DFT results

## OH-terminated α-cristobalite SiO2(101) with 4.9 OH nm⁻² as single silanols, reaction O-SiHCl2* + H2O → O-SiCl2(OH)* + H2 (co-reactant's ligand exchange; following O-H* + SiHCl3 → O-SiHCl2* + HCl; the grafted Si is bonded to one O of the surface), 1.63 nm² supercell
transition-state theory on rev-vdW-DF2//r2SCAN+rVV10 results
remark: r2SCAN+rVV10 missed its lab check on barriers
log_10 r for barrier crossing from the gas phase (r in s⁻¹ per unoccupied site, p = 1 Torr, T = 100 °C): -6.8
log_10 r for barrier crossing from the gas phase (r in s⁻¹ per unoccupied site, p = 1 Torr, T = 200 °C): -5.3
log_10 r for barrier crossing from the gas phase (r in s⁻¹ per unoccupied site, p = 1 Torr, T = 300 °C): -4.3
log_10 r for barrier crossing from the gas phase (r in s⁻¹ per unoccupied site, p = 1 Torr, T = 400 °C): -3.6
lg(k/s⁻¹) for passage over the barrier from the adsorbed state at 100 °C: -4.3
lg(k/s⁻¹) for passage over the barrier from the adsorbed state at 200 °C: -1.1

## 4H-SiC [P63mc], C on Si's site next to a vacancy of Si, on the hexagonal site of Si and the quasi-cubic site of Si, net spin 0 μB at charge 0 and 1 μB at charge -1, in a metastable form at charge -1
DD-r2SCAN results
remark: the spin is unsure; may be a broken-symmetry spin state; such values missed their lab check
vertical luminescence energy for conduction-band electron capture, initial defect charge 0: 1.41 eV
vertical photoionization energy for electron emission from charge state -1: 2.11 eV
photon energy of vertical emission on hole capture at charge -1, if radiative: 1.40 eV
vertical optical ionization energy, hole to the valence band, initial charge state 0: 2.09 eV

## PtAl2 [Fm-3m], fluorite-type structure, under a constant hydrostatic pressure of 8 GPa, in tension along [111], other stresses relaxed, stress and strain counted from the hydrostatic state
DFT-r2SCAN results
remark: not checked against measurements; in r2SCAN an instability sets in before the peak
theoretical tensile strength, taken at the first true-stress peak: 24.7 GPa
nominal tensile strain at the stress maximum: 32.5 %

## amorphous In-Zn oxide (In:Zn = 1:2), H on metal at an O vacancy holding one H (charge +1)
LAK on r2SCAN geometries results
remark: such values missed their lab check, which had only other elements; a learned potential made the glass; some sites include a lasting rearrangement of the glass
²H nuclear quadrupole coupling constant C_Q (mean absolute value, 21 sites): 0.049 MHz
²H nuclear quadrupole coupling constant C_Q (absolute value, minimum over 21 sites): 0.029 MHz
upper end of the range of ²H C_Q magnitudes at 21 sites: 0.066 MHz
standard deviation (1σ) of the magnitude of the ²H quadrupolar coupling constant C_Q over 21 sites: 0.010 MHz
magnitude of the ²H quadrupole coupling constant C_Q (e²qQ/h), mean of 4 sites bonded to 1 In and 1 Zn: 0.048 MHz
magnitude of the ²H quadrupole coupling constant C_Q (e²qQ/h), mean of 4 sites bonded to 1 In and 2 Zn: 0.042 MHz

## pristine β-Ga2O3(010), surface Ga atom (bonded to 3 O, and to N of the adsorbate; 0.1 Å below the adsorbate-free surface's top heavy atom; one of 2 alike) beside intact adsorbed SiMe2(NMe2)2, coverage 0.73 × 10¹⁴ cm⁻²
r2SCAN ΔSCF on r2SCAN+rVV10 geometries results
remark: its lab check passed, but had no case like this; the surface is metastable, as it has a lower form; its calibration, in a metal, may not carry over; at best metastable, as a reacted form is lower
binding energy Eb of the gallium 2p3/2 level with respect to the vacuum level of the surface without adsorbates (calibrated to one measured line): 1123.12 eV

## monoclinic hafnia [P21/c, #14], vacancy-barium pair (V_O–Ba_Hf), charge -1, spin 1/2, on the O site with 3 Hf at a mean 2.08 Å, about C1 symmetry, nucleus: O with 4 Hf at 2.07 to 2.25 Å, 5.52 Å from the atom with the most spin
PBEsol on HSE06 geometries results
remark: the sign means little, as η is near 1
e²qQ/h for ¹⁷O: 0.80 MHz

## α-Al2O3 [R-3c], Ga on Al's site next to Y on Al's site, charge -1, spin 1/2, about C1 symmetry, nucleus: O with 3 Al at 1.82 to 2.01 Å, 2.27 Å from the atom with the most spin
PBEsol on HSE06 geometries results
remark: this charge is never the stable one
a_iso(¹⁷O): -75.6 MHz
axial component of the ¹⁷O hyperfine tensor, (A∥ − A_iso)/2: -8.08 MHz
e²qQ/h for ¹⁷O: 1.89 MHz
integrated spin magnetization in the atom's Voronoi volume: 0.062 electrons

## InGaZnO4 [P2/m], vanadium (V, which isn't a vacancy) on Ga's site, Ga and Zn ordered in rows, charge 0, spin 1, about Cs symmetry, nucleus: V with 5 O at 1.89 to 2.14 Å, part of the defect and with the most spin
PBEsol on HSE06 geometries results
integrated spin magnetization in the atom's Voronoi volume: 1.646 electrons

## Ge in place of Al at the Σ = 5 (310) symmetric tilt grain boundary (tilt axis [001]) in θ-CuAl2, solute on the Al site 2.2 Å away from the interface plane, boundary area of 0.91 nm² per solute atom
DFT-r2SCAN results
remark: not checked against measurements
segregation energy E_seg (zero: solute substituting in bulk CuAl2, negative: bound): 0.04 eV

## gas-phase reaction Ni(dmap)2 + CH3 → Ni(CH3N(CH2)CH2CH(CH3)O)(dmap) + CH4, dmap: 1-dimethylamino-2-propoxide
PBE0-D3(BJ)//ωB97X-D3(BJ) (ωB97X-V for some structures) results
remark: the same calculation in ωB97M-V missed its lab check on transition metals' reaction enthalpies; spin-contaminated
ΔrH(298 K): -78.8 kJ mol⁻¹

## adsorbate-free rutile-type TiO2(110), ordered monolayer of the sulfonic acid C12H26O3S (R-SO3H → RSO3* + H*, R = dodecyl, H* on a surface anion), surface density 3.49 molecules per nm², 2 in each cell
r2SCAN+rVV10 on rev-vdW-DF2 geometries results
remark: not checked against measurements; sensitive to the slab's thickness
energy of reaction per attached molecule starting from the unfunctionalised substrate and the gas (negative if downhill): -3.11 eV

## B4 zinc oxide, lithium-silver pair (Li_i–Ag_Zn), charge +1, spin 1/2, about Cs symmetry, nucleus: Zn with 4 O at 1.94 to 2.03 Å, 2.79 Å from the atom with the most spin
r2SCAN on HSE06 geometries results
remark: the isotropic part lacks core polarization
a_iso(⁶⁷Zn): -10.2 MHz
axial hyperfine parameter b(⁶⁷Zn) (where A∥ = a + 2b): -1.65 MHz